{"compound": "KLi2NbO4", "space_group": "Ama2, no. 40", "method": "PBEsol, quasi-harmonic to first order", "direction-averaged linear CTE at 300 K from PBEsol [×10⁻⁶ K⁻¹]": 24.8, "PBEsol Grüneisen parameter γ at 300 K": 1.30}
{"compound": "TlSn2IrS6", "space_group": "P63/mcm", "method": "r²SCAN", "magnetization M [Bohr magnetons per atom]": 0.00}
{"compound": "Y3Sb", "space_group": "P63/mmc", "method": "PBE", "mean atomic volume [A^3/atom]": 28.1}
{"compound": "Ni(NH3)2I2", "space_group": "P2/m, no. 10", "method": "r2SCAN+rVV10", "magnetization M [Bohr magnetons per atom]": 0.00}
{"compound": "ScCrN2", "space_group": "Fmmm, no. 69", "method": "r2SCAN+rVV10", "heat of formation [eV per atom]": -1.59}
{"compound": "V5CAs3", "space_group": "P63/mcm", "method": "PBE", "magnetization M [Bohr magnetons per atom]": 0.00}
{"compound": "Li5CuSe3", "space_group": "Imm2, no. 44", "method": "r2SCAN with spin-orbit coupling", "energy gap from the r2SCAN meta-GGA with spin-orbit interaction [eV]": 2.37}
{"compound": "BiIrSe", "space_group": "Pca2_1, no. 29", "method": "r²SCAN", "bulk modulus [GPa]": 130}
{"compound": "NaInS2", "space_group": "R-3m, no. 166", "method": "a fit to the RPA's screening (on r2SCAN's bands)", "inverse screening length [Å⁻¹]": 1.24}
{"compound": "ordered Cs0.5Na0.5Sb", "space_group": "C222_1, no. 20", "method": "HSEsol", "heat of formation [eV per atom]": -0.45}
{"compound": "orthorhombic LaTaO4", "method": "HSE06", "heat of formation [eV per atom]": -3.35}
{"compound": "GaClF2", "space_group": "C2/m, no. 12", "method": "r2SCAN+rVV10", "calculated density [g/cm^3]": 3.72, "E_compound − E_competing phases [meV atom⁻¹]": 50, "cohesive energy of the solid [eV per atom]": 3.86}
{"compound": "EuRhAsH", "space_group": "P4/nmm", "method": "r²SCAN", "calculated density [g/cm^3]": 8.32, "E_compound − E_competing phases [meV atom⁻¹]": -41, "cohesive energy of the solid [eV per atom]": 4.13, "electronic DOS g(EF) [per eV per atom]": 0.45}
{"compound": "HfTaO3(BO3)", "space_group": "R3, no. 146", "method": "PBE", "heat of formation [eV per atom]": -2.82}
{"compound": "Na4Cu2S3", "space_group": "C2/m", "method": "r²SCAN", "theoretical band gap Eg [eV]": 1.57}
{"compound": "MgGe3O6", "space_group": "R-3, no. 148", "method": "r²SCAN", "calculated density [g/cm^3]": 4.72, "E_compound − E_competing phases [meV atom⁻¹]": 53, "cohesive energy of the solid [eV per atom]": 4.98}